1. RaHfP2O8 in C2/m: r²SCAN electrons per atom (filled shells, Hf 5d) 1.7, band centre from the valence band top (filled shells, Hf 5d) -4.00 eV, electrons per atom (filled shells, P 3p) 1.0, band centre from the valence band top (filled shells, P 3p) -4.76 eV, electrons per atom (filled shells, O 2p) 5.1, band centre from the valence band top (filled shells, O 2p) -2.49 eV
2. Nb5Hf in Cmmm: r²SCAN resistivity times mean free path along worst axis 8.45 ×10⁻¹⁶ Ω m²
3. ZnCuBa2O4 in P4/mmm: r²SCAN electron mass (in the ab plane) 0.63 m_e
4. ErTlSe2 in R-3m: r²SCAN+rVV10 (remark: 4f levels left out) theoretical least direct gap slope with log volume 0.55 eV, hydrostatic bulk modulus 47.6 GPa
5. Th6Mg23 in Fm-3m: r²SCAN shear modulus 29.2 GPa, Young's modulus 72.4 GPa, Poisson ratio 0.24, density 4.44 g/cm³, hydrostatic bulk modulus 46.4 GPa, universal anisotropy index 0.40
6. AgYCaTe2S in Cmcm: HSE06 theoretical least direct gap 1.83 eV, theoretical band gap with spin-orbit coupling 1.28 eV, theoretical least direct gap with spin-orbit coupling 1.62 eV
7. ZnAgSb in Aem2: r²SCAN interband ε2 (3 eV) 22, interband ε2 (5 eV) 6.2
8. Al5CuPdBa in Imm2: r²SCAN elastic constant (C11) 148 GPa, elastic constant (C12) 55.5 GPa, elastic constant (C13) 33.0 GPa, elastic constant (C22) 156 GPa, elastic constant (C23) 40.9 GPa, elastic constant (C33) 125 GPa